First-principles data

When tetragonal AlScIn₂N₄ [I4̄m2] is calculated with DFT (PBEsol), the harmonic average of the effective mass of holes over crystal directions is 0.817 m_e. When trigonal Li₂ZrN₂ [P3̄m1] (biaxially strained by -0.8% in the (0001) plane) is calculated with r2SCAN meta-GGA, the harmonic average of the effective mass of holes over crystal directions is 0.525 m_e, the E_strain is 2.057 meV per atom and the mean in-plane normal stress in the tension-positive convention is -3.604 GPa. We ran DFT (PBEsol) on cubic ordered ZnTe₀.₂₅Se₀.₇₅ [P4̄3m] and found that its harmonic average of the effective mass of holes over crystal directions is 0.196 m_e, its Hill-averaged shear modulus G_H is 27.51 GPa, its aggregate Young's modulus Y (VRH) is 71.71 GPa, its highest Γ-point phonon frequency of the simulation cell is 205.3 1/cm, its ZnSe–ZnTe mixing energy (F4̄3m endmembers as reference) is 17.71 meV per atom and its Poisson's ratio (Hill) is 0.303. When TiPdGe [F-43m] is calculated with DFT-LDA, the harmonic average of the effective mass of holes over crystal directions is 0.835 m_e, the Hill-averaged shear modulus G_H is 58.39 GPa, the aggregate Young's modulus Y (VRH) is 156.4 GPa, the elastic stiffness coefficient c11 is 209.4 GPa and the elastic stiffness coefficient c12 is 138.6 GPa. We ran DFT (PBEsol) on trigonal SrMg₂N₂ [P3̄m1] and found that its harmonic average of the effective mass of holes over crystal directions is 0.479 m_e. We ran DFT-LDA on tetragonal YScN₂ [P4̄m2] and found that its harmonic average of the effective mass of holes over crystal directions is 1.196 m_e. When tetragonal TiSi₂C₃ [I4̄m2] is calculated with DFT (PBEsol), the harmonic average of the effective mass of holes over crystal directions is 0.708 m_e. When tetragonal AlB₂N₂P [I4̄m2] (biaxially strained by +2.4% in the (001) plane) is calculated with r2SCAN meta-GGA, the harmonic average of the effective mass of holes over crystal directions is 0.404 m_e. When zinc-blende ZnS [F-43m] (+2.4% biaxial strain in the (001) plane, other dimensions held) is calculated with r2SCAN+D3(BJ), the harmonic average of the effective mass of holes over crystal directions is 0.396 m_e, the E_strain is 11.52 meV per atom and the mean in-plane normal stress in the tension-positive convention is 3.790 GPa. In the lab, unstrained ZnS (zincblende, F-43m) shows a hole mass of 0.59 m_e (300 K). When rhombohedral NaNCO [R3m] is calculated with SCAN, the harmonic average of the effective mass of holes over crystal directions is 2.306 m_e. When CuAu-I Ga₀.₅Al₀.₅As (uniaxial strain ε = -0.8% along [001]) is calculated with DFT (PBEsol), the harmonic average of the effective mass of holes over crystal directions is 0.158 m_e, the Hill-averaged shear modulus G_H is 41.27 GPa, the aggregate Young's modulus Y (VRH) is 103.8 GPa, the elastic stiffness coefficient c11 is 134.1 GPa and the elastic stiffness coefficient c12 is 28.03 GPa. When rhombohedral Pb₃CdS₄ [R3̄m] is calculated with DFT (PBEsol), the harmonic average of the effective mass of holes over crystal directions is 0.286 m_e, the Hill-averaged shear modulus G_H is 26.76 GPa, the aggregate Young's modulus Y (VRH) is 70.68 GPa, the elastic stiffness coefficient c11 is 96.77 GPa and the elastic stiffness coefficient c12 is 49.28 GPa. We ran GLLB-SC on zincblende BN (biaxially strained by +2% in the (001) plane) and found that its harmonic average of the effective mass of holes over crystal directions is 0.524 m_e. When cubic CdIn₂S₄ [Fd3̄m] is calculated with DFT-LDA, the harmonic average of the effective mass of holes over crystal directions is 0.931 m_e. Measurements on CdIn2S4 (Fd-3m) find a hole mass of 0.3 m_e. We ran vdW-DF-cx on delafossite CuInO₂ (remark: doubtful: the gap is so narrow that the bands may be inverted) and found that its harmonic average of the effective mass of holes over crystal directions is 3.661 m_e. We ran DFT (PBE) on cubic KH [Fm3̄m] (fixed RbH cell) (remark: doubtful) and found that its harmonic average of the effective mass of holes over crystal directions is 5.852 m_e. When iron pyrite (FeS₂) (under 20 GPa pressure) is calculated with DFT (PBEsol) (remark: doubtful: the gap is so narrow that the bands may be inverted), the harmonic average of the effective mass of holes over crystal directions is 1.493 m_e. We ran TPSS on 3C-SiC ([001] axis strained by -3%, remaining dimensions unchanged) and found that its harmonic average of the effective mass of holes over crystal directions is 0.512 m_e. Experimentally, unstrained SiC (3C, F-43m) has a hole mass of 0.45 m_e. When AlSb ([001], [110] shear strain component = +3.6%) is calculated with DFT (PBE), the harmonic average of the effective mass of holes over crystal directions is 0.167 m_e, the E_strain is 4.446 meV per atom and the shear stress σ_s is 1.308 GPa. As measured, unstrained AlSb (F-43m) has a hole mass of 0.4 m_e. When trigonal InGaAlP₃ [P3m1] (uniaxial strain ε = +0.8% along [0001]) is calculated with DFT (PBE), the harmonic average of the effective mass of holes over crystal directions is 0.242 m_e. We ran mBJ on wurtzite ZnSe [P63mc] (at 2 GPa) and found that its harmonic average of the effective mass of holes over crystal directions is 0.440 m_e. In the lab, ZnSe (zincblende, F-43m) at ambient pressure shows a hole mass of 0.6 m_e. We ran PBE+D3(BJ) on wurtzite BP (under 2 GPa pressure) and found that its harmonic average of the effective mass of holes over crystal directions is 0.368 m_e. When tetragonal ordered Ga₀.₅Al₀.₅P [P4̄m2] is calculated with DFT (PBE), the harmonic average of the effective mass of holes over crystal directions is 0.286 m_e. We ran RPBE on tetragonal Sr₂ZnN₂ [I4/mmm] (remark: doubtful) and found that its harmonic average of the effective mass of holes over crystal directions is 0.810 m_e.